Simulation summary

compound & space group & system & functional & remark & result \\
\hline
P21/c-phase Hf0.5Zr0.5O2 with 12.5% of cation sites Gd, 6.25% of cation sites Ti and 3.12% of O sites vacant to compensate charge & - & stress-free, one quasi-random Hf13Zr13Gd4Ti2O62 cell & r2SCAN+rVV10 & not checked against measurements; the polar phase is strongly distorted & energy difference from the polar Pca2_1 phase, E − E(Pca2_1) -8.7 meV per formula unit \\
Ti(OiPr)4 adsorbed on bare anatase TiO2(101) & - & coverage 0.52 per nm², intact & RPBE-D3//r2SCAN+rVV10 & not checked against measurements; at best metastable, as a reacted form is lower in r2SCAN+rVV10 & binding energy to the surface (negative if bound) -2.12 eV \\
interstitial O in amorphous In-Ga-Zn oxide (In:Ga:Zn = 1:1:4) & - & at a site where it rests at charge 0 as a peroxide ion, with O bonded to Zn at 2.03 Å, Zn at 2.10 Å, Zn at 2.11 Å, and O bonded to Zn at 1.96 Å, In at 2.26 Å & HSE & a learned potential made the glass; not checked against measurements, and a related check on crystals missed; the RPA puts such levels lower in energy; one site in one model & E_CBM - E(0/2−) 0.72 eV \\
the gas-phase ion-pair formation e⁻ + TaCl3(OtBu) → TaCl3⁻ + OtBu⁺ (rearranged) + e⁻ & - & - & ωB97M-V//ωB97X-D3(BJ) & not checked against measurements; a ground state's spin is unsure & thermodynamic threshold energy at 0 K 9.18 eV \\
Si–C bond hydrolysis of the low-k SiCOH model cluster Si(OH)3-CH3 in liquid water & - & 3 further explicit waters, in pure water, associative path & ωB97M-V/SMD//B3LYP-D4 & this method missed its lab check & electronic energy change on forming the reactant complex from the isolated reactants -41.8 kJ/mol; Eel(TS1) − Eel(separated reactants) for Si–O bond formation with 2 H transfers 55.9 kJ/mol; electronic energy of the adduct intermediate relative to the separated reactants 52.2 kJ/mol; E_elec(TS2, Si–C breaking and H transfer) − E_elec(separated reactants) 151.3 kJ/mol; electronic energy of the post-reaction complex with respect to the separated reactants -117.4 kJ/mol \\
diamond cubic Si & - & Y_i, net spin 1 μB at charge +2 and 2 μB at charge +1 & r²SCAN & the spin is unsure; such values missed their lab check & ΔE_rel at q = +2, initial geometry q = +1 0.06 eV; mean number of phonons emitted (Huang–Rhys factor) on relaxing in charge state +2 from the charge +1 geometry 2.2; 1D effective phonon energy ħΩ, charge +2, +2/+1 CCD 26 meV; ΔE_rel at q = +1, initial geometry q = +2 0.05 eV; mean number of phonons emitted (Huang–Rhys factor) on relaxing in charge state +1 from the charge +2 geometry 2.1; 1D effective phonon energy ħΩ, charge +1, +2/+1 CCD 25 meV \\
Si3H8* on Si-terminated C54-TiSi2(111) & - & - & optB88-vdW//rev-vdW-DF2 & the same calculation in rev-vdW-DF2 missed its lab check on binding energies; some starts fell apart, so it may be short-lived & G_ads (harmonic), 10 Pa, 200 °C 0.64 eV; G_ads (harmonic), 10 Pa, 300 °C 0.92 eV; G_ads (harmonic), 10 Pa, 400 °C 1.20 eV \\
wurtzite AlN co-doped with Zn (8.33% of cation sites) and Hf (8.33% of cation sites) & - & stress-free, one quasi-random Al40Zn4Hf4N48 cell, single domain & r2SCAN+rVV10 & - & e33^clamped-ion -0.51 C m⁻²; internal-strain contribution to the piezoelectric constant e33 2.27 C m⁻²; frozen-ion elastic constant C33 442 GPa \\
Rh_3 cluster on a 1T-PtSe2 monolayer & - & lowest form found, unreacted with the surface & GGA-PBEsol & the same calculation in r2SCAN+rVV10 missed its lab check; rests on an intact structure that is metastable against reacting with the surface; the flat form isn't level & Eb/n relative to isolated adatoms (positive = attractive) 0.42 eV; E/atom above the bulk metal 2.39 eV; cluster binding energy per atom with respect to atoms in vacuum (> 0 if bound) 4.28 eV \\
Mo3Al & Pm-3n & bound Cl–vacancy pair, with the vacancy on the Mo site,, Cl next to 3 Al and 6 Mo & r²SCAN & - & energy quantum of the softest of the three localised chlorine vibrations with the host held fixed 15 meV; Cl vibrational energy ħω (middle of three modes, frozen host lattice) 28 meV; highest vibrational mode energy ħω of Cl (host atoms fixed) 34 meV \\
SiCH3 adsorbed on Si-terminated NiSi2(111) & - & - & optB88-vdW//rev-vdW-DF2 & the same calculation in rev-vdW-DF2 missed its lab check & formation energy relative to CH4(g), SiH4(g) and H2(g) 0.16 eV \\
amorphous In-Ga-O with In:Ga = 1:1 & - & O atom (bonded to 3 Ga; 3.24 Å from the defect) at interstitial H (charge +1; as a hydroxyl; nearest metals Ga at 2.4 Å, In at 2.6 Å, Ga at 2.9 Å, In at 3.0 Å and In at 3.2 Å) & HSE06 on r2SCAN geometries & such values missed their lab check; a learned potential made the glass & ¹⁷O quadrupolar coupling constant C_Q 4.41 MHz \\
Cu & Fm-3m & pair of substitutional tungsten (replacing copper) and interstitial hydrogen atoms, 108-site supercell & r²SCAN & not checked against measurements; only an order of magnitude, with no vibrational entropy & log10 of the equilibrium association constant K = [XY]/([X][Y]) in dilute solution at 100 °C (pair and free-solute concentrations per host atom) 2.8; log10 of the equilibrium association constant K = [XY]/([X][Y]) in dilute solution at 400 °C (pair and free-solute concentrations per host atom) 2.1 \\
amorphous Ga-Zn oxide (Ga:Zn = 1:2) & - & O atom (bonded to 1 Ga and 3 Zn; 2.92 Å from the defect) at an O vacancy (charge 0; the missing O was bonded to 2 Ga and 1 Zn; nearest metals Ga at 1.6 Å, Ga at 1.6 Å, Zn at 2.9 Å, Zn at 3.4 Å and Zn at 3.4 Å) & LAK on r2SCAN geometries & such values missed their lab check; a learned potential made the glass; includes a lasting rearrangement of the glass & ¹⁷O quadrupolar coupling constant C_Q 2.38 MHz \\
YPd & Cmcm & (111) top surface, current along [1-10], single crystal with fully diffuse surfaces & r2SCAN + a Boltzmann size-effect model & not checked against measurements; its bulk resistivity comes from a calculation that missed its lab check & resistivity at 295 K for a film thickness of 5 nm 53.4 micro-ohm cm; resistivity at 295 K for a film thickness of 10 nm 39.2 micro-ohm cm; resistivity at 295 K for a film thickness of 20 nm 32.0 micro-ohm cm \\
NiAs-type CuSn & P63/mmc & - & LAK & not checked against measurements & specific Sharvin conductance, (0001) plane 0.778 ×10¹⁵ S/m²; specific Sharvin conductance, (10-10) plane 0.809 ×10¹⁵ S/m²; specific Sharvin conductance, (11-20) plane 0.809 ×10¹⁵ S/m²; specific Sharvin conductance, (10-11) plane 0.783 ×10¹⁵ S/m²; ⟨G/A⟩ in the ballistic limit, averaged over all plane normals 0.784 ×10¹⁵ S/m² \\
acetic acid adsorbed on fluorinated α-Al2O3(0001), with 15.3 bridging F per nm² & - & coverage 0.73 per nm², intact & r2SCAN+rVV10 & - & shortest non-bonded adsorbate O to surface F distance 2.89 angstrom; largest-magnitude change in C-H bond length on adsorption (signed) 0.002 angstrom; largest-magnitude change in C-O bond length on adsorption (signed) 0.002 angstrom; largest-magnitude change in O-H bond length on adsorption (signed) 0.001 angstrom \\
β-Si3N4(0001), surface coverage 6.0 NH2 nm⁻² and 6.0 NH nm⁻² & - & reaction N-H* + ZrCp(NMe2)3 → N-Zr(C5H5)(NMe2)2* + HNMe2 (first ligand exchange), 1.50 nm² cell & r2SCAN+rVV10 & not checked against measurements; includes a rearrangement after desorption & energy required to desorb the gaseous product -0.31 eV \\
Ru(tmm)(CO) adsorbed on Ru(0001) & - & tmm: trimethylenemethane & optB88-vdW//rev-vdW-DF2 & the same calculation in rev-vdW-DF2 missed its lab check & ΔE_form (ref. Ru(s), CH4(g), H2O(g), H2(g)) 4.29 eV \\
atomic Cl adsorbed on diamond(111), with one H on each top C atom & - & coverage 1.14 per nm² & rev-vdW-DF2//r2SCAN+rVV10 & not checked against measurements; the gap nearly closes, so it's sensitive to the cell and method & binding energy to the surface (negative if bound) -1.30 eV; adsorption energy with respect to 1/2 Cl2(g) 0.12 eV \\
InGaZnO4 & P2/m & nearest-neighbor Sn_In–Vac_In pair, Ga and Zn ordered in rows, charge -1, spin 1/2, on the In site with 6 O at a mean 2.19 Å and the In site with 6 O at a mean 2.19 Å, about C1 symmetry, nucleus: In with 6 O at 2.14 to 2.22 Å, 5.07 Å from the atom with the most spin & HSE & - & spin density integrated over the atom's Voronoi cell 0.000 electrons \\
gaseous SiS & - & name: silicon monosulfide & ωB97M-V without VV10//ωB97X-D3(BJ) & not checked against measurements & rotationally averaged electronic polarisability in the static limit 7.35 Å^3 \\
two-atom system of uncharged As and Pt in free space & - & lowest electronic state found, relative to the separate atoms & scalar-relativistic PBE0 & not checked against measurements & interaction potential at an internuclear distance of 0.35 Å 8830.5 eV; interaction potential at an internuclear distance of 0.4 Å 6053.4 eV; interaction potential at an internuclear distance of 0.45 Å 4273.9 eV; interaction potential at an internuclear distance of 0.5 Å 3056.5 eV; interaction potential at an internuclear distance of 0.6 Å 1598.9 eV; interaction potential at an internuclear distance of 0.7 Å 894.7 eV \\
3C-SiC & F-43m & Mn on Si's site, charge +1, 2 unpaired electrons, no free-carrier scattering, 1e20 defects/cm³ & HSE06 (partly with r2SCAN force constants) + T-matrix and Boltzmann transport & the same calculation in r2SCAN missed its lab check on dopants that give free carriers; the defect's scattering is probably a little low; leaves out scattering by the defect's spin or reorientation; may not be converged in the phonon mesh; from a small supercell, whose images affect the defect strongly & lattice thermal conductivity at 300 K with a boundary scattering length of 20 nm 30.9 W/(m K); lattice thermal conductivity at 300 K with a boundary scattering length of 100 nm 69.5 W/(m K); lattice thermal conductivity at 300 K with a boundary scattering length of 1000 nm 131 W/(m K) \\
Si monovacancy on the Si termination of MnP-type NiSi(101) & - & top atoms shifted to the lowest form found in the cut's own cell & RPBE & not checked against measurements; this form of the face wouldn't be stable in equilibrium & effective formation energy at 300 °C relative to the stoichiometric bulk crystal 0.50 eV \\
CH3NHCCH2(ads) on Ni(111) & - & - & r2SCAN+rVV10//rev-vdW-DF2 & the same calculation in rev-vdW-DF2 missed its lab check & formation energy relative to CH4(g), NH3(g) and H2(g) 2.86 eV \\
gaseous MoMeCl2⁻ & - & quintet, anion of: dichloro(methyl)molybdenum & ωB97X-D3(BJ) & - & ZPVE 0.981 eV; ω_min (harmonic) 32 cm^-1; highest ν_harm 3085 cm^-1 \\
missing silicon atom near the interface of pseudomorphic Si0.75Ge0.25 on Si(001) & - & 4.8 Å into the Si from interface 1, at a site bonded to 4 Si & HSE & one site in one model; this method missed its lab check & vertical CTL from q = 0 to q = -1 with respect to the Si0.75Ge0.25 VBM 0.69 eV; Franck-Condon relaxation energy in charge state -1 after the vertical transition from 0 0.22 eV; vertical CTL from q = -1 to q = 0 with respect to the Si0.75Ge0.25 VBM 0.32 eV; Franck-Condon relaxation energy in charge state 0 after the vertical transition from -1 0.15 eV; total mass-weighted displacement, 0/-1 3.5 amu^½ Å \\
gaseous SiMe2(vinyl) & - & name: dimethyl(vinyl)silicon & ωB97M-V//ωB97X-D3(BJ) & - & change in cation energy upon geometry optimization from the neutral structure -0.93 eV; ΔE for anion relaxation from the neutral equilibrium structure -0.51 eV \\
the gas-phase dissociative electron attachment e⁻ + NbO(NH2)3 → Nb(NH2)3 + O⁻ & - & - & r2SCAN-D4//ωB97X-D3(BJ) & not checked against measurements; a structure keeps a stray imaginary mode & thermodynamic threshold energy at 0 K 6.55 eV \\
asymmetric 38.8° grain boundary (-8 -11 10)/(16 -5 -2) (Σ95) in CsCl-type RuAl & - & - & r²SCAN & not checked against measurements & excess energy of the grain boundary per unit area 1.79 J/m2 \\
gas-phase dissociative ionization e⁻ + AlH2(iPr) → AlH(iPr) + H⁺ + 2 e⁻ & - & - & r2SCAN-D4//ωB97X-D3(BJ) & not checked against measurements & thermodynamic threshold energy at 0 K 16.99 eV \\